phonons alone in PBEsol, at 300 K gives CoNi2Si6 (space group Immm) an electron mean free path at 300 K of 28.8 nm.
PBEsol predicts that PdBi2O4 (space group P4/ncc) has a density ρ of 9.03 g cm⁻³ and a signed distance to the hull of all other phases (positive above) of 3 meV atom⁻¹. Experimentally, it has a density of 8.937 g/cm³ (tetragonal, Bi2CuO4 type, X-ray density, X-ray diffraction).
r²SCAN+rVV10 gives Cu2BaSb4 (space group Fddd) a density ρ of 6.25 g cm⁻³, a signed distance to the hull of all other phases (positive above) of 98 meV atom⁻¹, a cohesive energy of 3.40 eV per atom and a density of states at the Fermi level of 0.29 per eV per atom.
r²SCAN+U predicts that CaCu3O4 (space group Pm-3n) has a theoretical EP at the smallest direct gap of 0.00 eV, a theoretical absorption onset relative to the band gap of 0.42 eV, a birefringence at 589 nm of 0.617 and a real part of the complex refractive index at 589 nm of 3.27.